Simulation summary

## antipolar Pbca HfO2 (010) slab in vacuum (6 cation layers), bare slab, lateral cell dimensions optimized, areas based on the original cut, indices in the 10.0 × 5.2 × 5.0 Å basis
r2SCAN+rVV10 results
remark: not checked against measurements
average metal–oxygen bond distance for surface O bonded to 2 cations: 1.96 Å
avg. Bader charge of surface O (CN = 2): -1.21 e
average metal–oxygen bond distance for surface O bonded to 3 cations: 2.09 Å
avg. Bader charge of surface O (CN = 3): -1.32 e
average metal–oxygen bond distance for surface O bonded to 4 cations: 2.26 Å
avg. Bader charge of surface O (CN = 4): -1.38 e

## vacuum-separated ZrO2 (011) slab containing 8 cation layers and constructed from the monoclinic structure (space group P21/c), O adatoms bound as peroxide, 1 per 38 Å² on each surface
r2SCAN+rVV10 results
remark: not checked against measurements
average metal–oxygen bond distance for surface O bonded to 2 cations: 1.97 Å
avg. Bader charge of surface O (CN = 2): -1.20 e
average metal–oxygen bond distance for surface O bonded to 3 cations: 2.12 Å
avg. Bader charge of surface O (CN = 3): -1.32 e
mean bond length of peroxide O bound to 2 cations (at the surface): 2.25 Å
mean Bader charge of peroxide O bound to 2 cations (at the surface): -0.64 e

## unsupported 2-cation-layer (001) slab cleaved from ferroelectric o-Hf0.5Zr0.5O2 (Pca21), P ∥ c, alternating Hf/Zr planes, 1 × (OH⁻ on the P+ face, H⁺ on the P− face) adsorbed per 26 Å²
r2SCAN+rVV10 results
remark: not checked against measurements; it may have no barrier to the lower form; only metastable
average bond length of 2-fold coordinated O at the negative polar surface: 1.98 Å
mean Bader charge on O atoms coordinated to 2 cations on the negatively poled surface: -1.23 e
average bond length of 3-fold coordinated O at the negative polar surface: 2.14 Å
mean Bader charge on O atoms coordinated to 3 cations on the negatively poled surface: -1.33 e
average bond length of 4-fold coordinated O at the negative polar surface: 2.15 Å
mean Bader charge on O atoms coordinated to 4 cations on the negatively poled surface: -1.33 e